pristine W(110), bis(acetylacetonato)dioxomolybdenum adsorbed on a full inhibitor layer of bis(dimethylamino)dimethylsilane (bound by SiMe2(NMe2)2 → SiC4H12N* + C2H6N*; 1.3 per nm²), less one molecule per cell,, slab cell with a surface area of 1.48 nm²; transition-state theory on optB88-vdW//r²SCAN+rVV10 (remark: not checked against measurements; with estimated vibrations); Arrhenius desorption activation energy of the intact molecule at 250 °C: 5.45 eV; base-10 logarithm of the rate constant for desorption of the intact molecule in s⁻¹ at 150 °C: -42.1; base-10 logarithm of the rate constant for desorption of the intact molecule in s⁻¹ at 250 °C: -29.6; base-10 logarithm of the rate constant for desorption of the intact molecule in s⁻¹ at 350 °C: -21.2
native oxide of molybdenum, modeled as amorphous MoO3 with 4.1 OH per nm², reaction Ru(tmm)(CO)3 → Ru(tmm)(CO)2* + CO (Ru(tmm)(CO)3 = tricarbonyl(trimethylenemethane)ruthenium) at a full inhibitor layer of ethanol (bound by EtOH + OH* → C2H5O* + H2O; 3.4 per nm²), lateral cell area 1.46 nm², under 10 Pa of gas; transition-state theory on rev-vdW-DF2//r²SCAN+rVV10 (remark: not checked against measurements; a structure isn't fully relaxed; from a constrained structure, not a true saddle; one patch of a glass that a learned potential made; with estimated vibrations); lg(r_net / s⁻¹) per site, competing pathways excluded, T = 150 °C: -15.0; lg(r_net / s⁻¹) per site, competing pathways excluded, T = 250 °C: -12.0; lg(r_net / s⁻¹) per site, competing pathways excluded, T = 350 °C: -10.0
pristine Mo(110), reaction [C8H17S]* + MoO2Cl2 → Cl* + [C8H17S]MoO2Cl at a full inhibitor layer of 1-octanethiol (bound by OctSH → C8H17S* + ½ H2; 5.9 per nm²), less one molecule per cell,, slab cell with a surface area of 1.54 nm²; rev-vdW-DF2//r²SCAN+rVV10 (remark: not checked against measurements; the reference layer relaxed to a lower form); overall energy change of reaction from isolated reactants to isolated products: 1.87 eV
a-SiO2 (4.1 OH/nm²), reaction O-H* + HfCl4 → O-HfCl3* + HCl at a full inhibitor layer of (tert-butyl)(dimethylamino)dimethylsilane (bound by SiMe2(tBu)(NMe2) + H* → SiC6H15* + C2H7N; 2.1 per nm²), slab cell with a surface area of 1.45 nm²; HSE06-D3(BJ)//r²SCAN+rVV10 (remark: not checked against measurements; one patch of a glass that a learned potential made; the slab has a lower form); transition-state energy referenced to the reactants at infinite separation: 0.02 eV; energy barrier with respect to the adsorbed state: 0.85 eV; transition-state destabilization by the inhibitor (positive if raised), inhibited minus uninhibited surface at their respective best sites: 0.75 eV; adsorbed-product state energy with respect to the isolated reactants: -0.20 eV; overall energy change of reaction from isolated reactants to isolated products: -0.03 eV
clean (100)-oriented TiN surface, full inhibitor layer of p-toluidine (bound by toluidine → C7H8N* + ½ H2), 1.78 nm² supercell, coverage of 5.6 molecules/nm²; r²SCAN+rVV10 (remark: this method missed its lab check on layers' densities and losses); mean ΔE_rxn per molecule: -1.15 eV
pristine Ru(0001), reaction Ru(tmm)(CO)3 → Ru(tmm)(CO)2* + CO* (Ru(tmm)(CO)3 = tricarbonyl(trimethylenemethane)ruthenium) at a full inhibitor layer of FC6H4NH2 (bound by FC6H4NH2 → C6H5NF* + ½ H2; 2.5 per nm²), slab cell with a surface area of 1.57 nm²; r²SCAN+rVV10 (remark: not checked against measurements; the inhibitors move aside, over an unknown barrier); adsorbed-product state energy with respect to the isolated reactants: -1.21 eV
amorphous Si3N4 with 4.3 F and 4.3 NH per nm², bis(ethylcyclopentadienyl)ruthenium adsorbed, 1.16 nm² cell, gas at 10 Pa; transition-state theory on ωB97M-V//r²SCAN+rVV10 (remark: not checked against measurements; crowded by its periodic images; one patch of a glass that a learned potential made; the slab has a lower form); log10 of the equilibrium fractional coverage by the intact molecule at 250 °C, ignoring reactions: -4.8
a-HfO2 (6.7 OH/nm²), reaction O-H* + MoCl5 → O-MoCl4* + HCl at a full inhibitor layer of acetylacetone (enol) (bound by Hacac + OH* → C5H7O2* + H2O; 3.3 per nm²), lateral cell area 1.19 nm², under 10 Pa of gas; transition-state theory on optB88-vdW//r²SCAN+rVV10 (remark: not checked against measurements; a product has no bond to the surface, and might desorb; a surface atom is drawn up, over an unknown barrier; from a constrained structure, not a true saddle; one patch of a glass that a learned potential made; with estimated vibrations); log10 of the reverse rate constant in s⁻¹ at 400 °C: 2.9
a-Al2O3 (7.2 OH/nm²), MoO2Cl2 adsorbed on a full inhibitor layer of trimethoxy(phenyl)silane (bound by SiPh(OMe)3 + H* → SiC8H11O2* + CH4O; 1.8 per nm²), slab cell with a surface area of 1.11 nm²; transition-state theory on ωB97M-V//r²SCAN+rVV10 (remark: not checked against measurements; one patch of a glass that a learned potential made; the slab has a lower form; with estimated vibrations); Arrhenius desorption activation energy of the intact molecule at 400 °C: 0.84 eV; base-10 logarithm of the rate constant for desorption of the intact molecule in s⁻¹ at 250 °C: 10.4; base-10 logarithm of the rate constant for desorption of the intact molecule in s⁻¹ at 400 °C: 12.2
hydroxylated hexagonal La2O3(0001) slab with a surface OH concentration of 10.0 nm⁻², reaction O-H* + HfCp(NMe2)3 → O-Hf(NMe2)3* + CpH (HfCp(NMe2)3 = (cyclopentadienyl)tris(dimethylamido)hafnium), slab cell with a surface area of 1.20 nm²; rev-vdW-DF2//r²SCAN+rVV10 (remark: r2SCAN+rVV10 missed its lab check on barriers; a lower path may exist; includes a rearrangement of the surface; other bonds change too; the slab has a lower form; the surface has many forms, and lower ones may exist); energy barrier with respect to the adsorbed state: 0.62 eV
pristine Cu(111), reaction Ru(EtCp)(dmpd) → Ru(dmpd)* + EtCp* (Ru(EtCp)(dmpd) = (2,4-dimethylpentadienyl)(ethylcyclopentadienyl)ruthenium) at a full inhibitor layer of butanethiol (bound by BuSH → C4H9S* + ½ H2; 6.1 per nm²), less one molecule per cell,, lateral cell area 1.48 nm², under 10 Pa of gas; transition-state theory on rev-vdW-DF2//r²SCAN+rVV10 (remark: not checked against measurements; a surface atom is drawn up, over an unknown barrier; from a constrained structure, not a true saddle; its electronic state is in doubt; with estimated vibrations); log k (base 10, k in s⁻¹) for the surface reaction from the adsorbed state at 250 °C: -27.2
dimerized Si(100)-(2×1) surface saturated with one Cl atom per dimer atom, reaction Hf(MeCp)2Me(OMe) → HfC13H17O(Cl)* + CH3* (in which the surface's Si-Cl bond parts, with what it took from the surface in brackets; Hf(MeCp)2Me(OMe) = methoxo(methyl)bis(methylcyclopentadienyl)hafnium), lateral cell area 1.18 nm², under 10 Pa of gas; transition-state theory on optB88-vdW//r²SCAN+rVV10 (remark: r2SCAN+rVV10 missed its lab check on sticking probabilities; a product has no bond to the surface, and might desorb; with estimated vibrations); lg(r_net / s⁻¹) per site, competing pathways excluded, T = 150 °C: -14.2; lg(r_net / s⁻¹) per site, competing pathways excluded, T = 250 °C: -12.0; lg(r_net / s⁻¹) per site, competing pathways excluded, T = 350 °C: -10.5; lg(r_net / s⁻¹) per site, competing pathways excluded, T = 450 °C: -9.4
a-TiO2 (4.1 OH/nm²), reaction O-H* + TiCl4 → O-TiCl3* + HCl at a full inhibitor layer of (dimethylamino)trimethylsilane (bound by SiMe3(NMe2) + H* → SiC3H9* + C2H7N; 3.4 per nm²), less one molecule per cell,, slab cell with a surface area of 1.46 nm²; ωB97M-V//r²SCAN+rVV10 (remark: not checked against measurements; one patch of a glass that a learned potential made); transition-state energy referenced to the reactants at infinite separation: -0.19 eV; energy barrier with respect to the adsorbed state: 0.97 eV; transition-state destabilization by the inhibitor (positive if raised), inhibited minus uninhibited surface at their respective best sites: 0.79 eV; adsorbed-product state energy with respect to the isolated reactants: -0.92 eV; overall energy change of reaction from isolated reactants to isolated products: -0.63 eV